Crystal & Symmetry & Method & Result \\
\hline
SiTe4Zr & Cmc2_1 & r2SCAN+rVV10 & occupied Te 5p band center relative to the valence band maximum -2.90 eV \\
Bi2Fr2Sn & Ibam & r2SCAN+rVV10 & occupied Bi 6p band center relative to the valence band maximum -1.46 eV \\
BrCl5Rb2Sn & I4mm & r2SCAN+rVV10 & occupied Br 4p band center relative to the valence band maximum -1.01 eV; Cl 3p PDOS per atom integrated over occupied states 5.5; occupied Cl 3p band center relative to the valence band maximum -1.55 eV \\
As3Cs6Ga & P2_1/m & r2SCAN+rVV10 & occupied As 4s band center relative to the valence band maximum -9.22 eV; As 4p PDOS per atom integrated over occupied states 4.5; occupied As 4p band center relative to the valence band maximum -0.86 eV \\
simonite (As3HgS6Tl) & - & r2SCAN & occupied As 4s band center relative to the valence band maximum -10.43 eV; As 4p PDOS per atom integrated over occupied states 2.8; S 3p PDOS per atom integrated over occupied states 4.5; occupied S 3p band center relative to the valence band maximum -2.51 eV \\
CsRbSiTe3 & C2/m & r2SCAN+rVV10 & occupied Te 5s band center relative to the valence band maximum -10.11 eV; Te 5p PDOS per atom integrated over occupied states 4.7; occupied Te 5p band center relative to the valence band maximum -1.44 eV \\
Rb3Sb2Br9 & P-3m1 & r2SCAN+rVV10 & occupied Br 4p band center relative to the valence band maximum -2.51 eV \\
Ag2SeSiTe2 & Cmc2_1 & r2SCAN+rVV10 & occupied Te 5p band center relative to the valence band maximum -2.74 eV; Se 4p PDOS per atom integrated over occupied states 4.5; occupied Se 4p band center relative to the valence band maximum -4.11 eV \\
BiAuBr6 & P-1 & r2SCAN+rVV10 & occupied Br 4p band center relative to the valence band maximum -1.64 eV \\
Hg3In2Se6 & R3 & r2SCAN+rVV10 & occupied Se 4p band center relative to the valence band maximum -2.41 eV \\
Br8Mn2RbTl & P-3 & r2SCAN+U+rVV10 & occupied Mn 3d band center relative to the valence band maximum -3.19 eV; Br 4p PDOS per atom integrated over occupied states 5.5; occupied Br 4p band center relative to the valence band maximum -1.88 eV \\
BaGaSb & P3m1 & r2SCAN+rVV10 & occupied Sb 5s band center relative to the valence band maximum -9.43 eV; Sb 5p PDOS per atom integrated over occupied states 3.9; occupied Sb 5p band center relative to the valence band maximum -2.67 eV \\
Bi4FeS7 & C2/m & r2SCAN & occupied S 3p band center relative to the valence band maximum -3.16 eV \\
CeCl6Na2Rb & R3 & r2SCAN+U & occupied Cl 3p band center relative to the valence band maximum -2.83 eV \\
EuGe2K4Se6 & C2 & r2SCAN+rVV10 & occupied Ge 4s band center relative to the valence band maximum -10.56 eV; Ge 4p PDOS per atom integrated over occupied states 2.3; Se 4p PDOS per atom integrated over occupied states 4.8; occupied Se 4p band center relative to the valence band maximum -3.37 eV \\
Cl6MoRb2Tl & P2_1/m & r2SCAN+U+rVV10 & occupied Mo 4d band center relative to the valence band maximum -2.40 eV; Cl 3p PDOS per atom integrated over occupied states 5.5; occupied Cl 3p band center relative to the valence band maximum -2.04 eV \\